Compound	Space group	System	Theory	Remark	Result
diamond cubic Si	Fd-3m	In on Si's site next to interstitial O, charge +1, Cs symmetry	HSE06 at r²SCAN's lattice	the structure may be metastable in r2SCAN	average O–Si bond length (2 bonds of the defect O, 64-site supercell, single k-point) 1.655 angstrom
4H-SiC	P63mc	O on C's site next to S on C's site, 4H polytype, charge +2, C1 symmetry	r2SCAN meta-GGA	-	⟨d(O–Si)⟩ over 2 Si neighbors of the defect O 1.755 angstrom; total spin moment m_spin 0 Bohr magnetons
β-trisilicon tetranitride	-	defect pair of O at an interstitial site and an O dopant on a N site, defect charge -1, Cs point symmetry	r2SCAN meta-GGA	the structure may be metastable in r2SCAN	mean O–Si distance over 2 neighbors of the defect O with the longer nearest-Si distance 1.644 angstrom; d_min(O–Si) at the defect 1.601 angstrom; total spin moment m_spin 0 Bohr magnetons